SnSi4C5 (P3m1), -3% [1-100] uniaxial strain, lateral dimensions fixed
functional: optB88-vdW
hole conductivity effective mass (directional harmonic mean): 0.602 m0